First-principles data

r²SCAN+rVV10 predicts that orthorhombic NaLaZnTe3 in Cmcm has a nearest-neighbour Zn–Te distance of 2.64 Å, a nearest-neighbour La–Te distance of 3.19 Å and a nearest-neighbour Na–Te distance of 3.32 Å. r2SCAN gives YRh2B in P6222 a nearest-neighbour Rh–B distance of 2.07 Å and a nearest-neighbour Y–B distance of 2.94 Å. r2SCAN gives cubic Ba4Pt3 in I-43d a nearest-neighbour Ba–Pt distance of 3.15 Å. r2SCAN gives orthorhombic Ca2Pd2GaAl in Ibam a nearest-neighbour Pd–Al distance of 2.52 Å, a nearest-neighbour Pd–Ga distance of 2.57 Å and a nearest-neighbour Ca–Pd distance of 3.19 Å.